## unsupported 12-cation-layer (001) slab cleaved from ferroelectric o-HfO2 (Pca21), spontaneous polarization along c, positive termination takes up 1 OH⁻ and negative termination 1 H⁺, both per 26 Å²
one-shot HSE06 on r2SCAN+rVV10 orbitals and geometries results
remark: this method missed its lab check; sensitive to the arrangement of H; the k-mesh can miss a band edge
IP (bulk VBM, P⁺ surface): 7.90 eV
ionisation potential from the bulk valence band maximum at the negatively polarised face: 7.26 eV